First-principles data

## amorphous In-Ga-O with In:Ga = 1:1, In atom (neighbours O at 2.12, 2.15, 2.19, 2.20 and 2.39 Å; H at 1.80 Å; nearest metal In at 3.27 Å; 1.8 Å from the defect) at interstitial H (charge -1; as H on metal; nearest metals In at 1.8 Å, In at 2.1 Å, In at 3.1 Å, Ga at 3.3 Å and Ga at 3.3 Å)
DFT (r2SCAN) results
remark: not checked against measurements; a learned potential made the glass; usually not the lowest form at this charge; includes a lasting rearrangement of the glass; without the cell's charged background, about 0.2 eV higher per unit of positive charge; with the core hole its sign may differ
initial-state indium 1s core-electron binding energy minus its mean value in the film without defects: -0.20 eV
defect-induced initial-state shift in the In 1s binding energy of the same atom: 0.02 eV

## amorphous In-Ga-O with In:Ga = 2:1, In atom (bonded to 6 O; 2.66 Å from the defect) at interstitial H (charge +1; as a hydroxyl; nearest metals Ga at 2.2 Å, Ga at 2.5 Å, In at 2.7 Å, In at 2.8 Å and Ga at 2.8 Å)
DFT (r2SCAN) results
remark: not checked against measurements; a learned potential made the glass; without the cell's charged background, about 0.2 eV higher per unit of positive charge; with the core hole its sign may differ
initial-state indium 1s core-electron binding energy minus its mean value in the film without defects: -0.15 eV
defect-induced initial-state shift in the In 1s binding energy of the same atom: 0.33 eV

## amorphous In-Ga oxide (In:Ga = 1:5), In atom (bonded to 6 O; to 5 O without the defect; 3.74 Å from the defect) at an O vacancy holding one H (charge +1; as H on metal; the missing O was bonded to 3 Ga; nearest metals Ga at 1.5 Å, Ga at 1.9 Å, Ga at 3.4 Å, Ga at 3.6 Å and Ga at 3.6 Å)
DFT (r2SCAN) results
remark: not checked against measurements; a learned potential made the glass; includes a lasting rearrangement of the glass; without the cell's charged background, about 0.2 eV higher per unit of positive charge; with the core hole its sign may differ
initial-state indium 1s core-electron binding energy minus its mean value in the film without defects: 0.04 eV
defect-induced initial-state shift in the In 1s binding energy of the same atom: -0.14 eV

## amorphous In-Zn oxide (In:Zn = 2:1), In atom (bonded to 6 O; 2.95 Å from the defect) at interstitial H (charge -1; as a hydroxyl; nearest metals In at 2.2 Å, In at 2.5 Å, Zn at 2.5 Å, In at 2.9 Å and Zn at 3.2 Å)
DFT (r2SCAN) results
remark: not checked against measurements; a learned potential made the glass; it may ionize in a larger cell; metals trap two of the electrons, and in HSE06 such forms are almost never as stable as charge +1; without the cell's charged background, about 0.2 eV higher per unit of positive charge; with the core hole its sign may differ
initial-state indium 1s core-electron binding energy minus its mean value in the film without defects: -0.28 eV
defect-induced initial-state shift in the In 1s binding energy of the same atom: 0.24 eV

## amorphous In-Zn-O with In:Zn = 5:1, In atom (bonded to 6 O; 3.83 Å from the defect) at an O vacancy (charge 0; the missing O was bonded to 3 In; nearest metals In at 1.5 Å, In at 1.9 Å, In at 2.7 Å, In at 2.8 Å and Zn at 2.9 Å)
DFT (r2SCAN) results
remark: not checked against measurements; a learned potential made the glass; with the core hole its sign may differ
initial-state indium 1s core-electron binding energy minus its mean value in the film without defects: -0.07 eV
defect-induced initial-state shift in the In 1s binding energy of the same atom: 0.31 eV

## amorphous 3:1:2 indium-gallium-zinc oxide, In atom (bonded to 5 O and 1 H; to 6 O without the defect; 2.28 Å from the defect) at an O vacancy holding two H (charge +2; as one H on metal and a hydroxyl; the missing O was bonded to 4 In; nearest metals In at 2.1 Å, In at 2.3 Å, In at 2.3 Å, In at 2.6 Å and Ga at 3.5 Å)
DFT (r2SCAN) results
remark: not checked against measurements; a learned potential made the glass; without the cell's charged background, about 0.2 eV higher per unit of positive charge; with the core hole its sign may differ
initial-state indium 1s core-electron binding energy minus its mean value in the film without defects: 0.40 eV
defect-induced initial-state shift in the In 1s binding energy of the same atom: 0.42 eV

## amorphous In-Ga-O with In:Ga = 3:1, In atom (bonded to 6 O; to 5 O without the defect; 3.23 Å from the defect) at interstitial H (charge -1; as a hydroxyl; nearest metals In at 2.5 Å, In at 2.5 Å, In at 2.6 Å, In at 2.8 Å and In at 3.2 Å)
DFT (r2SCAN) results
remark: not checked against measurements; a learned potential made the glass; metals trap two of the electrons, and in HSE06 such forms are almost never as stable as charge +1; includes a lasting rearrangement of the glass; without the cell's charged background, about 0.2 eV higher per unit of positive charge; with the core hole its sign may differ
initial-state indium 1s core-electron binding energy minus its mean value in the film without defects: -0.22 eV
defect-induced initial-state shift in the In 1s binding energy of the same atom: -0.27 eV

## amorphous 3:2:1 indium-gallium-zinc oxide, In atom (bonded to 6 O; 3.49 Å from the defect) at an O vacancy holding one H (charge -1; as H on metal; the missing O was bonded to 2 In and 1 Ga; nearest metals In at 1.9 Å, In at 2.1 Å, Ga at 2.4 Å, Ga at 3.3 Å and Ga at 3.4 Å)
DFT (r2SCAN) results
remark: not checked against measurements; a learned potential made the glass; it may ionize in a larger cell; metals trap two of the electrons, and in HSE06 such forms are almost never as stable as charge +1; without the cell's charged background, about 0.2 eV higher per unit of positive charge; with the core hole its sign may differ
initial-state indium 1s core-electron binding energy minus its mean value in the film without defects: -0.34 eV
defect-induced initial-state shift in the In 1s binding energy of the same atom: -0.21 eV

## amorphous In2O3, In atom (neighbours O at 2.13, 2.17, 2.19, 2.22 and 2.33 Å; H at 1.91 Å; nearest metal In at 3.25 Å; 1.91 Å from the defect) at an O vacancy holding one H (charge +1; as H on metal; the missing O was bonded to 4 In; nearest metals In at 2.1 Å, In at 2.1 Å, In at 2.4 Å, In at 2.5 Å and In at 3.5 Å)
DFT (r2SCAN) results
remark: not checked against measurements; a learned potential made the glass; without the cell's charged background, about 0.2 eV higher per unit of positive charge; with the core hole its sign may differ
initial-state indium 1s core-electron binding energy minus its mean value in the film without defects: 0.50 eV
defect-induced initial-state shift in the In 1s binding energy of the same atom: 0.31 eV

## amorphous 10:1:1 indium-gallium-zinc oxide, In atom (bonded to 6 O; 3.74 Å from the defect) at interstitial H (charge -1; as H on metal; nearest metals In at 1.9 Å, In at 2.2 Å, Ga at 2.9 Å, Zn at 2.9 Å and In at 3.1 Å)
DFT (r2SCAN) results
remark: not checked against measurements; a learned potential made the glass; usually not the lowest form at this charge; without the cell's charged background, about 0.2 eV higher per unit of positive charge; with the core hole its sign may differ
initial-state indium 1s core-electron binding energy minus its mean value in the film without defects: -0.36 eV
defect-induced initial-state shift in the In 1s binding energy of the same atom: 0.09 eV

## amorphous 2:1:3 indium-gallium-zinc oxide, In atom (bonded to 6 O; 3.69 Å from the defect) at an O vacancy holding two H (charge 0; as two H on metals; the missing O was bonded to 3 In and 1 Zn; nearest metals In at 2.0 Å, In at 2.1 Å, Zn at 2.5 Å, In at 2.6 Å and Zn at 3.2 Å)
DFT (r2SCAN) results
remark: not checked against measurements; a learned potential made the glass; with the core hole its sign may differ
initial-state indium 1s core-electron binding energy minus its mean value in the film without defects: -0.01 eV
defect-induced initial-state shift in the In 1s binding energy of the same atom: 0.03 eV

## amorphous In-Ga-Zn oxide (In:Ga:Zn = 2:3:1), In atom (bonded to 5 O and 1 H; to 6 O without the defect; 2.16 Å from the defect) at interstitial H (charge -1; as H on metal; nearest metals Ga at 1.7 Å, In at 2.2 Å, Ga at 2.8 Å, Zn at 2.9 Å and In at 3.0 Å)
DFT (r2SCAN) results
remark: not checked against measurements; a learned potential made the glass; usually not the lowest form at this charge; includes a lasting rearrangement of the glass; without the cell's charged background, about 0.2 eV higher per unit of positive charge; with the core hole its sign may differ
initial-state indium 1s core-electron binding energy minus its mean value in the film without defects: 0.03 eV
defect-induced initial-state shift in the In 1s binding energy of the same atom: 0.23 eV

## amorphous 3:1:1 indium-gallium-zinc oxide, In atom (bonded to 6 O; to 5 O without the defect; 3.29 Å from the defect) at an O vacancy holding one H (charge +1; as H on metal; the missing O was bonded to 2 In and 2 Zn; nearest metals Zn at 1.5 Å, In at 2.2 Å, In at 2.3 Å, Zn at 2.3 Å and Zn at 3.4 Å)
DFT (r2SCAN) results
remark: not checked against measurements; a learned potential made the glass; without the cell's charged background, about 0.2 eV higher per unit of positive charge; with the core hole its sign may differ
initial-state indium 1s core-electron binding energy minus its mean value in the film without defects: -0.03 eV
defect-induced initial-state shift in the In 1s binding energy of the same atom: 0.00 eV